First-principles data

tetragonal WNbNaO6 [P-42_1m], -0.5% biaxial strain parallel to (001) | GLLB-SC | hole mass (harmonic mean over directions): 4.911 m_e
tetragonal ordered Ga0.2Al0.8N [I-4], ε_[110] = +3%, uniaxial | PET-OMat-S (machine-learned potential) | volume: 11.0 Å³/atom
monoclinic Cu3Ni6Ru4Co2 [C2/m], ε_[010] = -1.5%, uniaxial | DFT-r2SCAN | magnetic moment: 0.47 μB/atom
MnIrP [P-62m] | SevenNet-l3i5 (machine-learned potential) | volume: 13.8 Å³/atom
Cu2HgSnTe4 [I-42m], +1.5% biaxial strain in the (100) plane | PET-MAD-S 1.6+D3(BJ) (machine-learned potential) | volume: 30.1 Å³/atom
LiScTe2 [Imm2] | DFT (LDA) (remark: doubtful: it includes the strain energy of another functional's geometry) | energy relative to the P-3m1 order: 39.95 meV/atom
tetragonal Fe3Ta2Zr [P4/mmm], spin-paired calculation | DFT-HSE06 | computed band gap: 0.00 eV
Ru9O10 [P-1] | DFT-r2SCAN | formation energy: -0.39 eV/atom